Calculated properties

With ωB97X-D3(BJ), we obtain for the gas-phase ligand exchange Nb((CH3)3CN)(N(CH3)2)3 + AlH(CH3)2 → NbH((CH3)3CN)(N(CH3)2)2 + Al(N(CH3)2)(CH3)2 a reaction entropy at 298 K and 1 bar of 16.5 J/(mol K) and a zero-point contribution to the reaction enthalpy of 3.3 kJ/mol.

Calculations on MoO₂I₂(g) + HN(CH₃)₂(g) → MoO₂(N(CH₃)₂)I(g) + HI(g) with ωB97X-D3(BJ) yield a reaction entropy at 298 K and 1 bar of -17.6 J/(mol K) and a zero-point contribution to the reaction enthalpy of -14.3 kJ/mol.

With ωB97X-D3(BJ), we obtain for GeCl₄ + CH₃CH₂OH → GeCl₃OCH₂CH₃ + HCl (gas-phase protonolysis) a reaction entropy at 298 K and 1 bar of -7.4 J/(mol K) and a zero-point contribution to the reaction enthalpy of -9.9 kJ/mol.

Calculations on the gas-phase ligand exchange Mo((CH3)3CN)2Cl2 + AlH3 → MoH((CH3)3CN)2Cl + AlH2Cl with ωB97X-D3(BJ) yield a reaction entropy at 298 K and 1 bar of 22.5 J/(mol K) and a zero-point contribution to the reaction enthalpy of 5.1 kJ/mol.

Calculations on the gas-phase reaction of Si(CH₃)₃(N(CH₃)₂) with CH₃SH giving Si(CH₃)₃(SCH₃) and HN(CH₃)₂ with ωB97X-D3(BJ) yield a reaction entropy at 298 K and 1 bar of 4.6 J/(mol K) and a zero-point contribution to the reaction enthalpy of 8.7 kJ/mol.

Calculations on BBr₃ + (CH₃)₃CNH₂ → BBr₂NHC(CH₃)₃ + HBr (gas-phase protonolysis) with ωB97X-D3(BJ) yield a reaction entropy at 298 K and 1 bar of -24.4 J/(mol K) and a zero-point contribution to the reaction enthalpy of -7.6 kJ/mol.

With ωB97X-D3(BJ), we obtain for the gas-phase reaction MoO2Br2 + Si(NH2)3 → MoOBr2 + Si(O)(NH2)3 (second reactant: a molecular model of a K centre, which is a threefold Si with an unpaired electron; surface modeled: silicon nitride) (remark: the pair has a much lower bound form, so the molecule may stay on the site instead) a reaction entropy at 298 K and 1 bar of 20.2 J/(mol K) and a zero-point contribution to the reaction enthalpy of -0.6 kJ/mol.

With ωB97X-D3(BJ), we obtain for the gas-phase protolysis SiH(CH3)3 + CH3C(O)OH → SiH(CH3)2(OC(CH3)(O)) + CH4 a reaction entropy at 298 K and 1 bar of -24.6 J/(mol K) and a zero-point contribution to the reaction enthalpy of -3.2 kJ/mol.

With ωB97X-D3(BJ), we obtain for Ti(CH₃O)₂Br₂ + CH₃OH → Ti(CH₃O)₃Br + HBr (gas-phase protonolysis) a reaction entropy at 298 K and 1 bar of -22.9 J/(mol K) and a zero-point contribution to the reaction enthalpy of -11.5 kJ/mol.

Calculations on gas-phase H₂O activation by Mo(CH₂CHCHCH₂)₂ through oxidative addition to yield MoH(CH₂CHCHCH₂)₂(OH) with ωB97X-D3(BJ) yield a reaction entropy at 298 K and 1 bar of -175.6 J/(mol K) and a zero-point contribution to the reaction enthalpy of 13.9 kJ/mol.

With ωB97X-D3(BJ), we obtain for Ti(CH₃O)₃Cl + CH₃OH → Ti(CH₃O)₄ + HCl (gas-phase protonolysis) a reaction entropy at 298 K and 1 bar of -11.0 J/(mol K) and a zero-point contribution to the reaction enthalpy of -12.6 kJ/mol.

Calculations on the gas-phase ligand exchange Cu(dmap)2 + SiH2I2 → Cu(dmap)I + SiH2IOCH(CH2N(CH3)2)(CH3) (dmap: 1-dimethylamino-2-propoxide) with ωB97X-D3(BJ) yield a reaction entropy at 298 K and 1 bar of 23.4 J/(mol K) and a zero-point contribution to the reaction enthalpy of 6.1 kJ/mol.

With PBE0-D3(BJ), we obtain for the gas-phase reaction Co(Me-amd)2 + H2O → Co(OH)(Me-amd) + HMe-amd (Me-amd: N,N'-dimethylacetamidinato) (remark: not checked against measurements; a ground state's spin is unsure) a reaction entropy at 298 K and 1 bar of 47 J/(mol K).

With ωB97X-D3(BJ), we obtain for the gas-phase protolysis HfH2Cl2 + H2 → HfH3Cl + HCl a reaction entropy at 298 K and 1 bar of 19.6 J/(mol K) and a zero-point contribution to the reaction enthalpy of 2.7 kJ/mol.

With ωB97X-D3(BJ), we obtain for the gas-phase ligand exchange Rh(cod)Cp + Al(CH3)3 → Rh(CH3)(cod) + Al(CH3)2Cp (cod: 1,5-cyclooctadiene) a reaction entropy at 298 K and 1 bar of 15.4 J/(mol K).

With ωB97X-D3(BJ), we obtain for the gas-phase oxidative addition CoCp(CO) + HBr → CoHCpBr(CO) (remark: a species has a lower, rearranged form) a reaction entropy at 298 K and 1 bar of -162.1 J/(mol K) and a zero-point contribution to the reaction enthalpy of 13.8 kJ/mol.